Calculated properties

the gas-phase reaction WHF5 → WF4 + HF / PBE0-D3(BJ) (remark: not checked against measurements) / reaction enthalpy ΔHr at T = 298 K 102.9 kJ/mol / ΔS_rxn at 298 K and 1 bar 147 J/(mol K)
Hf0.5Zr0.5O2 in the polar orthorhombic Pca2_1 structure with Al replacing 12.5% and Ge replacing 6.25% of the cations, charge-balanced by vacancies on 3.12% of the O sites, stress-free, one Hf13Zr13Al4Ge2O62 SQS, monodomain, 1 = long axis, 3 = polarization direction with fluorite as the nonpolar reference / r2SCAN+rVV10 (remark: not checked against measurements; the polar phase is strongly distorted) / C11 239 GPa / C22 323 GPa / C33 306 GPa / C23 120 GPa / C13 63 GPa / C12 98 GPa
aqueous half-reaction [RuF4(H2O)2] + e⁻ ⇌ [RuF4(H2O)2]⁻ / ωB97M-V/SMD//B3LYP-D4 with no outer waters and a literature proton hydration energy (remark: this method missed its lab check; the method's mean absolute error on like measurements is 0.49 V) / standard electrode potential vs SHE 0.95 V
bare C54-TiSi2(001), surface Ti atom (bonded to 8 Si, and to 2 F and W of the adsorbate; 0.2 Å above the adsorbate-free surface's top heavy atom) beside intact adsorbed WF6, coverage 0.64 per nm² / PBEsol ΔSCF on r2SCAN+rVV10 geometries (remark: its lab check passed, but had no case like this; the thin slab distorts; the surface is metastable, as it has a lower form; its calibration, in a metal, may not carry over; at best metastable, as a reacted form is lower) / Ti 2p3/2 core-level binding energy relative to EF (calibrated against one experimental peak) 454.34 eV
fluorosilicate glass (SiOF) with 7% F (modelled as Si36F8O68), one He atom, at one cell's bottleneck, in a ring of 7 Si and 7 O atoms, centred 2.1 Å from the nearest atom of the undisturbed glass, closest contact He to O 2.37 Å / rev-vdW-DF2 on r2SCAN+rVV10 geometries (remark: not checked against measurements; the glass is a bond-switching model) / permeation barrier (highest point on the lowest-barrier path through the glass, relative to the free gas) 0.19 eV / Ea for diffusion (highest transition state on the easiest route through the glass vs. the most stable site) 0.25 eV
initially bare monoclinic ZrO2 (-111) surface at a HF coverage of 1.5 nm⁻², surface unit cell of 1.33 nm² / r2SCAN+rVV10 / mean QTAIM (Bader) atomic charge of added H bonded to 1 O 0.59 e / average H-O distance for added H with 1 bonded O neighbors 0.963 Å
w-indium mononitride, substitutional phosphorus on the indium site (P(In)), +2 charge state, 1 × 10²⁰ defects per cm³, excluding scattering by free carriers, isotropic average / r2SCAN + T-matrix and Boltzmann transport (remark: this method missed its lab check on dopants that give free carriers; the defect's scattering is probably a little low) / decrease in the lattice contribution to the thermal conductivity at room temperature 53 % / thermal resistivity increment ΔW (300 K) 9.7 m K/kW
amorphous In-Ga-Zn oxide (In:Ga:Zn = 2:2:1), O atom (bonded to 1 In, 2 Ga and 1 Zn at 1.88 to 2.34 Å), defect-free, quenched sample 3 / LAK on r2SCAN geometries (remark: such values missed their lab check; a learned potential made the glass) / nuclear quadrupole coupling constant C_Q of ¹⁷O 3.45 MHz
Ru (0001), bare, tris(dimethylamino)silane adsorbed on a full inhibitor layer of (dimethylamino)trimethylsilane (bound by SiMe3(NMe2) → SiC5H14N* + ½ H2; 1.9 per nm²), 1.57 nm² supercell, gas pressure 10 Pa / transition-state theory on optB88-vdW//r2SCAN+rVV10 (remark: not checked against measurements; with estimated vibrations) / log10 θeq of the intact molecule at 250 °C, neglecting reactions -8.3
free-standing Janus WSSe ML (2H) containing Se at one W site / rev-vdW-DF2 (remark: such values missed their lab check) / E(0/1+) - E_VBM 0.00 eV / E_CBM - E(0/1+) 1.75 eV / ε(+1/0) − E_vac -5.64 eV / E(1-/0) - E_VBM 1.24 eV / E_CBM - E(1-/0) 0.50 eV / ε(0/-1) − E_vac -4.40 eV
methylated amorphous SiO2 (a model of SiOCH), with 2.8 Si-CH3 and 1.4 OH per nm², reaction O-H* + Ru(PhEt)(Et-chd) → O-Ru(PhEt)(Et-chd·H)* (Ru(PhEt)(Et-chd) = (1-ethyl-1,4-cyclohexadiene)(ethylbenzene)ruthenium) at a full inhibitor layer of bis(dimethylamino)dimethylsilane (bound by SiMe2(NMe2)2 + H* → SiC4H12N* + C2H7N; 0.7 per nm²), 1.45 nm² cell, gas at 10 Pa / transition-state theory on ωB97M-V//r2SCAN+rVV10 (remark: not checked against measurements; one patch of a glass that a learned potential made; the product can fall back, so it assumes a further step that takes 1 s; the slab may have a lower form; with estimated vibrations) / log10 of the net turnover frequency in s⁻¹ at 150 °C, neglecting competing reactions -15.6 / log10 of the net turnover frequency in s⁻¹ at 250 °C, neglecting competing reactions -15.4 / log10 of the net turnover frequency in s⁻¹ at 350 °C, neglecting competing reactions -15.5
wurtzite GaN doped with 16.7% La on the cation sites, (0001) layer biaxially strained by +1%, one quasi-random Ga40La8N48 structure, one polar domain / DFT-PBEsol (remark: the same calculation in r2SCAN+rVV10 missed its lab check) / clamped-film piezoelectric coefficient d33,f along the film normal 4.27 pm/V